Relaxed structures from a DFT study of interstitial Ca at the 30° Shockley partial in Si (Fd-3m)

They can include metastable forms and reference structures, such as a clean host or a free molecule. Learned potentials proposed many of the starting structures, and made any amorphous part.

The defect in the dipole's cell (CaSi576), relaxed in r2SCAN:
577
Lattice="20.5541 -18.8822 0.9265 19.5229 18.8822 -0.7957 0 0 15.3992" pbc="T T T"
Si 11.992 9.02 -0.312
Si 27.565 9.822 -0.271
Si 16.497 5.886 -0.154
Si 25.375 6.675 -0.191
Si 25.359 9.023 -0.194
Si 14.231 9.804 -0.202
Si 14.259 12.171 -0.179
Si 21.013 2.741 -0.056
Si 16.549 3.53 -0.087
Si 23.219 3.534 -0.087
Si 23.166 5.885 -0.138
Si 18.721 6.666 -0.13
Si 18.704 9.022 -0.143
Si 20.927 9.806 -0.141
Si 20.938 12.163 -0.109
Si 16.501 12.946 -0.115
Si 23.157 12.95 -0.136
Si 23.193 15.305 -0.067
Si 16.562 15.305 -0.038
Si 18.802 16.105 -0.017
Si 12.381 -0.413 0.146
Si 18.918 -0.398 0.081
Si 14.553 0.387 0.072
Si 21.122 0.389 0.055
Si 12.426 -2.78 0.27
Si 25.767 -2.759 0.262
Si 28.092 -6.667 0.412
Si 10.289 -6.035 0.435
Si 10.286 -3.726 0.438
Si 30.33 -5.852 0.518
Si 30.328 -3.457 0.454
Si 8.049 -6.727 0.553
Si 5.877 -2.774 0.671
Si 32.607 -2.742 0.837
Si 5.952 -0.393 0.85
Si 3.788 0.41 0.942
Si 39.545 -0.409 1.068
Si 37.352 0.401 1.127
Si 4.067 2.764 1.166
Si 6.335 3.528 1.248
Si 6.38 5.892 1.325
Si 32.913 -0.423 1.394
Si 33.131 3.616 1.438
Si 33.141 5.957 1.482
Si 8.63 6.643 1.525
Si 28.695 6.712 1.603
Si 28.69 9.054 1.624
Si 10.879 9.829 1.589
Si 9.186 -0.625 1.72
Si 10.951 2.691 1.683
Si 30.921 2.891 1.69
Si 13.135 5.873 1.684
Si 26.498 5.896 1.718
Si 15.356 9.025 1.736
Si 24.249 9.801 1.74
Si 24.34 2.745 1.834
Si 13.175 3.512 1.765
Si 26.538 3.544 1.767
Si 19.838 5.881 1.802
Si 15.365 6.664 1.757
Si 22.054 6.666 1.788
Si 22.034 9.018 1.779
Si 17.587 9.805 1.78
Si 24.252 12.15 1.77
Si 17.608 12.164 1.812
Si 19.836 12.952 1.826
Si 28.865 -0.391 1.926
Si 24.471 0.395 1.935
Si 17.677 2.743 1.859
Si 19.893 3.527 1.859
Si 19.888 15.309 1.9
Si 22.112 16.107 1.882
Si 15.6 -0.401 2.044
Si 22.267 -0.403 1.972
Si 11.247 0.365 2.042
Si 17.804 0.391 2.003
Si 17.966 -16.112 2.096
Si 20.194 -15.317 2.08
Si 20.184 -3.535 2.118
Si 15.73 -2.754 2.133
Si 22.402 -2.753 2.124
Si 20.244 -12.959 2.154
Si 15.831 -12.152 2.206
Si 22.475 -12.176 2.172
Si 15.827 -9.803 2.232
Si 22.493 -9.817 2.203
Si 18.045 -9.023 2.196
Si 18.022 -6.67 2.185
Si 24.718 -6.678 2.231
Si 13.574 -5.905 2.246
Si 20.24 -5.889 2.177
Si 13.531 -3.552 2.196
Si 26.909 -3.532 2.228
Si 11.389 -9.064 2.347
Si 24.728 -9.04 2.253
Si 26.952 -5.893 2.311
Si 9.171 -2.885 2.329
Si 29.14 -2.72 2.319
Si 29.204 -9.858 2.41
Si 11.377 -6.725 2.371
Si 30.936 0.609 2.441
Si 31.452 -6.673 2.476
Si 6.941 -5.956 2.496
Si 6.962 -3.618 2.546
Si 33.701 -5.921 2.667
Si 7.255 0.363 2.7
Si 33.752 -3.556 2.753
Si 36.017 -2.782 2.823
Si 2.716 -0.406 2.858
Si 0.525 0.401 2.912
Si 36.311 -0.429 3.057
Si 34.166 0.405 3.218
Si 7.48 2.703 3.156
Si 34.211 2.785 3.324
Si 32.031 6.72 3.425
Si 9.75 3.429 3.541
Si 9.754 5.819 3.483
Si 29.79 6.029 3.537
Si 11.993 9.02 3.54
Si 29.766 3.718 3.56
Si 11.99 6.641 3.584
Si 27.579 9.811 3.576
Si 14.317 2.732 3.73
Si 27.631 2.774 3.697
Si 16.491 5.881 3.697
Si 23.175 5.885 3.708
Si 18.716 6.665 3.72
Si 25.385 6.677 3.653
Si 18.704 9.021 3.706
Si 25.365 9.026 3.652
Si 14.23 9.806 3.651
Si 20.927 9.808 3.707
Si 14.256 12.174 3.68
Si 20.944 12.165 3.738
Si 16.497 12.947 3.741
Si 23.165 12.953 3.711
Si 27.701 0.413 3.811
Si 21.021 2.743 3.791
Si 16.541 3.524 3.764
Si 23.228 3.532 3.76
Si 16.553 15.307 3.822
Si 23.214 15.309 3.778
Si 18.791 16.104 3.841
Si 18.954 -0.396 3.919
Si 25.53 -0.404 3.894
Si 21.157 0.391 3.893
Si 21.278 -16.114 3.998
Si 16.897 -15.304 4.047
Si 23.521 -15.321 4.024
Si 19.062 -2.749 4.032
Si 14.442 0.384 3.952
Si 23.58 -12.962 4.1
Si 16.926 -12.949 4.115
Si 19.146 -12.166 4.089
Si 19.153 -9.81 4.118
Si 21.377 -9.03 4.124
Si 21.358 -6.674 4.11
Si 16.908 -5.891 4.11
Si 23.585 -5.897 4.14
Si 16.854 -3.538 4.057
Si 23.531 -3.541 4.07
Si 12.419 -2.775 4.127
Si 25.752 -2.748 4.112
Si 12.229 -0.43 4.051
Si 25.823 -12.19 4.168
Si 12.511 -9.829 4.243
Si 25.849 -9.822 4.191
Si 14.717 -9.026 4.166
Si 14.697 -6.677 4.159
Si 28.09 -9.045 4.308
Si 28.096 -6.666 4.261
Si 10.246 -5.914 4.292
Si 10.227 -3.553 4.302
Si 30.348 -3.468 4.302
Si 8.046 -6.724 4.402
Si 30.336 -5.855 4.364
Si 5.918 -2.793 4.513
Si 6.13 -0.431 4.639
Si 32.63 -2.746 4.669
Si 3.921 0.391 4.747
Si 30.934 0.608 4.845
Si 39.507 -0.411 4.962
Si 37.32 0.398 5.034
Si 4.085 2.755 5.005
Si 32.994 -0.419 5.075
Si 6.349 3.517 5.081
Si 6.388 5.885 5.167
Si 33.136 3.627 5.262
Si 33.145 5.963 5.328
Si 30.934 2.886 5.385
Si 8.634 6.641 5.37
Si 10.878 9.832 5.439
Si 10.923 2.677 5.549
Si 13.126 5.862 5.537
Si 28.687 6.731 5.494
Si 28.686 9.066 5.497
Si 13.159 3.496 5.62
Si 26.523 3.558 5.621
Si 19.84 5.882 5.649
Si 26.491 5.908 5.576
Si 15.359 6.656 5.608
Si 22.055 6.667 5.633
Si 15.355 9.019 5.585
Si 22.034 9.018 5.626
Si 17.588 9.801 5.629
Si 24.248 9.801 5.587
Si 24.248 12.148 5.623
Si 28.947 -0.377 5.684
Si 17.681 2.744 5.704
Si 24.331 2.748 5.693
Si 19.895 3.529 5.705
Si 17.612 12.16 5.66
Si 19.84 12.95 5.673
Si 19.896 15.307 5.745
Si 22.123 16.107 5.724
Si 15.631 -0.402 5.849
Si 22.248 -0.401 5.844
Si 17.826 0.393 5.823
Si 24.443 0.396 5.813
Si 20.19 -15.315 5.938
Si 17.963 -16.114 5.958
Si 20.242 -12.958 6.008
Si 22.472 -12.172 6.025
Si 18.045 -9.021 6.048
Si 18.02 -6.669 6.039
Si 20.238 -5.889 6.029
Si 13.538 -3.555 6.045
Si 20.181 -3.535 5.97
Si 15.736 -2.755 5.975
Si 22.397 -2.753 5.975
Si 11.094 0.346 5.992
Si 15.832 -12.147 6.053
Si 15.828 -9.8 6.082
Si 22.493 -9.813 6.053
Si 24.727 -9.035 6.104
Si 24.72 -6.672 6.08
Si 13.579 -5.907 6.088
Si 26.917 -3.518 6.07
Si 29.152 -2.701 6.144
Si 11.388 -9.064 6.171
Si 11.381 -6.727 6.172
Si 26.955 -5.885 6.157
Si 29.204 -9.859 6.258
Si 31.447 -6.67 6.329
Si 9.145 -2.873 6.308
Si 6.935 -5.96 6.35
Si 6.944 -3.622 6.424
Si 33.692 -5.91 6.524
Si 33.737 -3.542 6.608
Si 35.997 -2.772 6.68
Si 2.779 -0.406 6.662
Si 0.587 0.399 6.731
Si 7.091 0.392 6.654
Si 36.172 -0.409 6.939
Si 9.143 -0.621 6.964
Si 7.45 2.721 7.026
Si 33.975 0.422 7.063
Si 34.169 2.786 7.167
Si 9.747 5.825 7.336
Si 32.028 6.728 7.27
Si 9.735 3.438 7.397
Si 29.826 3.575 7.365
Si 29.824 5.93 7.376
Si 11.986 6.642 7.434
Si 11.993 9.02 7.388
Si 27.563 9.828 7.427
Si 27.643 2.774 7.533
Si 16.497 5.886 7.546
Si 25.371 6.683 7.503
Si 25.357 9.028 7.503
Si 14.232 9.804 7.499
Si 14.259 12.171 7.523
Si 27.806 0.429 7.6
Si 14.331 2.732 7.576
Si 21.01 2.743 7.642
Si 16.55 3.53 7.613
Si 23.213 3.537 7.61
Si 23.164 5.888 7.559
Si 18.722 6.666 7.57
Si 18.705 9.022 7.557
Si 20.928 9.806 7.558
Si 20.939 12.162 7.591
Si 16.5 12.948 7.585
Si 23.158 12.949 7.563
Si 23.194 15.304 7.633
Si 25.606 -0.398 7.716
Si 21.116 0.39 7.749
Si 16.561 15.307 7.661
Si 18.801 16.105 7.684
Si 21.294 -16.115 7.842
Si 12.382 -0.412 7.845
Si 18.914 -0.397 7.777
Si 14.554 0.387 7.773
Si 16.87 -15.311 7.898
Si 23.534 -15.323 7.865
Si 23.586 -12.964 7.944
Si 19.138 -12.17 7.94
Si 16.846 -3.536 7.91
Si 23.535 -3.536 7.918
Si 19.054 -2.749 7.883
Si 16.916 -12.954 7.964
Si 25.829 -12.196 8.012
Si 19.152 -9.812 7.968
Si 25.85 -9.827 8.038
Si 14.711 -9.028 8.016
Si 21.377 -9.03 7.975
Si 14.687 -6.679 8.012
Si 21.361 -6.673 7.959
Si 16.899 -5.889 7.962
Si 23.588 -5.893 7.988
Si 12.426 -2.779 7.97
Si 25.759 -2.744 7.956
Si 12.496 -9.809 8.093
Si 28.09 -6.666 8.11
Si 10.289 -6.033 8.135
Si 10.287 -3.725 8.138
Si 28.089 -9.045 8.156
Si 30.325 -5.845 8.215
Si 30.325 -3.454 8.15
Si 8.049 -6.723 8.252
Si 5.878 -2.775 8.371
Si 32.597 -2.73 8.526
Si 5.953 -0.394 8.552
Si 3.789 0.409 8.645
Si 39.549 -0.41 8.775
Si 37.358 0.398 8.832
Si 4.067 2.763 8.866
Si 6.336 3.528 8.948
Si 32.84 -0.392 8.978
Si 6.38 5.892 9.025
Si 33.117 3.617 9.125
Si 33.138 5.956 9.174
Si 8.63 6.643 9.224
Si 30.902 2.899 9.316
Si 28.689 6.729 9.297
Si 28.686 9.065 9.326
Si 10.878 9.832 9.286
Si 9.187 -0.625 9.42
Si 10.951 2.691 9.383
Si 13.136 5.874 9.383
Si 26.491 5.914 9.415
Si 15.356 9.026 9.436
Si 24.249 9.803 9.441
Si 24.331 2.752 9.532
Si 13.175 3.512 9.465
Si 26.521 3.566 9.451
Si 19.839 5.881 9.502
Si 15.366 6.664 9.457
Si 22.055 6.667 9.488
Si 22.034 9.019 9.479
Si 17.588 9.805 9.479
Si 17.608 12.164 9.511
Si 24.253 12.15 9.47
Si 19.836 12.951 9.526
Si 28.806 -0.392 9.58
Si 24.451 0.4 9.617
Si 17.678 2.743 9.56
Si 19.894 3.528 9.56
Si 19.888 15.308 9.6
Si 22.113 16.106 9.583
Si 15.602 -0.401 9.745
Si 22.256 -0.4 9.668
Si 11.248 0.366 9.742
Si 17.807 0.391 9.704
Si 17.97 -16.114 9.794
Si 20.195 -15.317 9.78
Si 20.183 -3.534 9.818
Si 15.732 -2.754 9.834
Si 22.4 -2.751 9.822
Si 30.871 0.619 9.823
Si 20.245 -12.96 9.853
Si 15.827 -12.151 9.903
Si 22.475 -12.177 9.872
Si 15.827 -9.803 9.93
Si 22.492 -9.818 9.902
Si 18.044 -9.023 9.896
Si 18.022 -6.67 9.884
Si 24.714 -6.679 9.929
Si 13.575 -5.903 9.945
Si 20.24 -5.888 9.876
Si 13.532 -3.551 9.896
Si 26.901 -3.531 9.921
Si 11.387 -9.059 10.046
Si 24.725 -9.041 9.951
Si 26.946 -5.892 10.008
Si 9.171 -2.885 10.03
Si 29.124 -2.71 10.005
Si 29.203 -9.857 10.108
Si 11.378 -6.722 10.072
Si 31.449 -6.669 10.171
Si 6.942 -5.957 10.198
Si 6.962 -3.619 10.247
Si 33.697 -5.913 10.364
Si 33.743 -3.547 10.436
Si 7.257 0.363 10.401
Si 36.009 -2.779 10.518
Si 2.717 -0.408 10.562
Si 0.526 0.399 10.616
Si 36.272 -0.423 10.747
Si 34.107 0.395 10.847
Si 7.48 2.704 10.856
Si 34.204 2.773 11
Si 32.029 6.72 11.116
Si 9.751 3.429 11.241
Si 29.757 3.727 11.194
Si 9.754 5.82 11.182
Si 29.787 6.036 11.229
Si 11.992 9.023 11.238
Si 11.989 6.643 11.283
Si 14.229 9.809 11.35
Si 27.579 9.812 11.28
Si 27.637 0.438 11.432
Si 14.318 2.733 11.43
Si 27.618 2.795 11.374
Si 16.492 5.881 11.397
Si 23.175 5.887 11.41
Si 18.718 6.664 11.42
Si 25.384 6.682 11.355
Si 18.704 9.021 11.406
Si 25.364 9.03 11.355
Si 20.927 9.807 11.408
Si 14.253 12.179 11.375
Si 20.944 12.164 11.438
Si 16.495 12.948 11.438
Si 23.166 12.951 11.412
Si 21.022 2.744 11.493
Si 16.542 3.524 11.465
Si 23.228 3.536 11.46
Si 16.55 15.308 11.514
Si 23.215 15.308 11.479
Si 18.788 16.104 11.539
Si 18.957 -0.395 11.622
Si 25.49 -0.404 11.58
Si 21.16 0.393 11.597
Si 21.279 -16.115 11.698
Si 16.89 -15.309 11.739
Si 23.521 -15.322 11.724
Si 19.063 -2.748 11.733
Si 14.444 0.384 11.652
Si 16.923 -12.953 11.809
Si 23.579 -12.963 11.8
Si 19.143 -12.168 11.787
Si 19.151 -9.812 11.817
Si 21.376 -9.031 11.824
Si 21.357 -6.675 11.81
Si 16.909 -5.891 11.81
Si 23.584 -5.897 11.839
Si 16.854 -3.538 11.758
Si 23.529 -3.541 11.769
Si 12.419 -2.775 11.827
Si 25.75 -2.744 11.808
Si 12.23 -0.43 11.751
Si 25.822 -12.19 11.867
Si 12.511 -9.829 11.942
Si 25.847 -9.823 11.89
Si 14.717 -9.026 11.864
Si 14.697 -6.677 11.858
Si 28.088 -9.045 12.006
Si 28.092 -6.667 11.958
Si 10.246 -5.913 11.993
Si 10.228 -3.552 12.002
Si 30.338 -3.471 11.985
Si 8.047 -6.724 12.106
Si 30.331 -5.856 12.061
Si 5.918 -2.793 12.214
Si 30.871 0.601 12.226
Si 6.132 -0.431 12.339
Si 32.617 -2.75 12.357
Si 3.924 0.391 12.448
Si 32.93 -0.411 12.729
Si 39.491 -0.41 12.66
Si 37.297 0.4 12.719
Si 4.085 2.755 12.705
Si 6.349 3.517 12.781
Si 33.141 3.614 12.943
Si 6.388 5.885 12.866
Si 30.927 2.879 13.002
Si 33.143 5.955 13.018
Si 8.634 6.642 13.069
Si 10.877 9.832 13.138
Si 10.923 2.677 13.249
Si 13.126 5.864 13.236
Si 28.692 6.719 13.193
Si 28.69 9.059 13.2
Si 28.865 -0.411 13.25
Si 13.159 3.497 13.319
Si 26.528 3.558 13.314
Si 19.84 5.882 13.35
Si 26.492 5.908 13.278
Si 15.359 6.657 13.307
Si 22.056 6.666 13.335
Si 15.354 9.02 13.283
Si 22.034 9.017 13.328
Si 17.587 9.802 13.328
Si 24.248 9.8 13.291
Si 24.248 12.147 13.325
Si 17.682 2.744 13.405
Si 24.334 2.75 13.394
Si 19.897 3.529 13.407
Si 17.611 12.161 13.357
Si 19.84 12.95 13.372
Si 19.895 15.307 13.443
Si 22.122 16.107 13.423
Si 17.828 0.393 13.526
Si 24.448 0.399 13.516
Si 20.187 -15.316 13.636
Si 15.633 -0.402 13.55
Si 22.252 -0.401 13.551
Si 17.957 -16.113 13.651
Si 20.24 -12.958 13.706
Si 15.831 -12.152 13.748
Si 22.471 -12.172 13.725
Si 18.044 -9.023 13.747
Si 18.02 -6.671 13.738
Si 20.238 -5.889 13.729
Si 13.538 -3.556 13.745
Si 20.182 -3.535 13.671
Si 15.736 -2.755 13.675
Si 22.4 -2.753 13.676
Si 11.093 0.346 13.691
Si 15.826 -9.803 13.78
Si 22.493 -9.813 13.753
Si 24.728 -9.034 13.803
Si 24.721 -6.672 13.78
Si 13.58 -5.908 13.788
Si 26.915 -3.52 13.766
Si 29.156 -2.707 13.835
Si 11.389 -9.066 13.871
Si 11.381 -6.729 13.872
Si 26.958 -5.888 13.858
Si 29.204 -9.859 13.957
Si 31.446 -6.669 14.026
Si 9.145 -2.873 14.008
Si 6.935 -5.96 14.053
Si 6.944 -3.622 14.125
Si 33.69 -5.909 14.223
Si 33.732 -3.538 14.301
Si 35.995 -2.782 14.377
Si 2.775 -0.406 14.358
Si 0.581 0.4 14.424
Si 7.092 0.392 14.353
Si 36.164 -0.421 14.63
Si 9.143 -0.621 14.664
Si 7.45 2.722 14.726
Si 33.958 0.416 14.767
Si 34.164 2.788 14.865
Ca 30.859 0.635 15.04
Si 9.747 5.825 15.036
Si 32.044 6.721 14.968
Si 9.735 3.438 15.097
Si 29.838 3.558 15.07
Si 29.842 5.926 15.077
Si 11.986 6.642 15.134
Si 27.644 2.762 15.228
Si 27.809 0.409 15.289
Si 14.33 2.733 15.276
Si 25.603 -0.418 15.424
Si 21.291 -16.114 15.54
Si 16.872 -15.312 15.595
Si 23.533 -15.323 15.564
Si 23.586 -12.964 15.643
Si 19.137 -12.171 15.639
Si 16.846 -3.537 15.609
Si 23.536 -3.538 15.619
Si 19.055 -2.75 15.584
Si 16.913 -12.954 15.663
Si 25.829 -12.195 15.712
Si 19.151 -9.813 15.668
Si 25.851 -9.825 15.738
Si 14.712 -9.031 15.716
Si 21.377 -9.031 15.675
Si 14.687 -6.681 15.711
Si 21.361 -6.674 15.659
Si 16.899 -5.89 15.662
Si 23.59 -5.895 15.689
Si 12.497 -9.813 15.793
Si 28.091 -9.045 15.856
